Calculated properties

Task: estimate the PBEsol+DMFT result for YRhAl5 [P4/mmm, No. 123].
Answer: largest lasting moment of a d shell in the paramagnet 0.037 μB, largest instantaneous moment of a d shell 1.094 μB and mass enhancement of the quasiparticles 1.010

Task: estimate the PBEsol+DMFT result for NiPt2Fe [P4/mmm, No. 123].
Answer: largest lasting moment of a d shell in the paramagnet 2.815 μB and largest instantaneous moment of a d shell 2.979 μB

Task: estimate the PBEsol+DMFT result for CoPdNi2N [P4/mmm, No. 123] (remark: not the ground state).
Answer: largest lasting moment of a d shell in the paramagnet 1.183 μB, largest instantaneous moment of a d shell 1.703 μB and mass enhancement of the quasiparticles 2.969

Q: What does PBEsol+DMFT give for full-Heusler Co2FeAl (-3.6% strain applied along the [001] axis)?
A: The largest lasting moment of a d shell in the paramagnet is 2.507 μB and the largest instantaneous moment of a d shell is 2.733 μB.